r²SCAN+rVV10 run on bare TiN(100), reaction [C5H7O2]* + MoOF4 → F* + [C5H7O2]MoOF3* at a full inhibitor layer of acetylacetone (enol) (bound by Hacac → C5H7O2* + ½ H2; 3.4 per nm²), 1.78 nm² cell finished: net Bader charge of the reacting Ti atom at the TS = 2.07 e, net Bader charge of the reacting O atom at the TS = -1.19 e, net Bader charge of the reacting Mo atom at the TS = 2.62 e, net Bader charge of the reacting F atom at the TS = -0.70 e
r²SCAN+rVV10 run on bare rutile TiO2(110), ligand transfer O* + SOCl2 → O-SOCl* + Cl*, which hands Cl to a top Ti atom (originally bonded to 5 O), 1.15 nm² cell (remark: sensitive to the slab's thickness) finished: Bader charge of the reacting Ti at the TS = 2.34 e, Bader charge of the reacting O at the TS = -1.07 e, Bader charge of the reacting S at the TS = 1.82 e, Bader charge of the reacting Cl at the TS = -0.47 e
r²SCAN+rVV10 run on clean C54-TiSi2(001) surface, reaction Ru(cymene)(chd) → Ru(cymene)* + chd* (with further changes of bonds; Ru(cymene)(chd) = (1,3-cyclohexadiene)(p-cymene)ruthenium), A = 1.57 nm² per cell (remark: the slab has a lower form) finished: net Bader charge of the reacting Ti atom at the TS = 1.30 e, net Bader charge of the reacting Si atom at the TS = 0.01 e, net Bader charge of the reacting Ru atom at the TS = -0.84 e